Calculated properties

LAK run on AgInSeTe (Cc) (remark: doubtful: it includes the strain energy of another functional's geometry) finished: energy of formation = -0.51 eV/atom
rev-vdW-DF2 run on trigonal ordered In0.75Ga0.25As (P3m1, No. 156) (remark: doubtful: it includes the strain energy of another functional's geometry) finished: energy of formation = -0.18 eV/atom
r2SCAN+rVV10+SOC run on tetragonal InRh5Ta4 (P4/mmm, No. 123) (remark: doubtful: it includes the strain energy of another functional's geometry) finished: energy of formation = -0.51 eV/atom
r²SCAN run on C14 Laves phase Mg2Ba finished: energy of formation = -0.09 eV/atom; vs experiment: formation enthalpy = -6.4 kJ/mol (Laves phase)
GGA-PBEsol run on tetragonal Mn5VTa4 (P4/mmm, No. 123) finished: energy of formation = -0.26 eV/atom
OFR2 run on Pd2AgZn (P4/mmm) (remark: doubtful: it includes the strain energy of another functional's geometry) finished: energy of formation = -0.35 eV/atom
PET-OMat-S (machine-learned potential) run on orthorhombic Sn2AuAg5 (Amm2, No. 38) finished: energy of formation = 0.00 eV/atom
r²SCAN run on tetragonal AgAuIn3Ni (I4/mmm, No. 139) finished: energy of formation = -0.01 eV/atom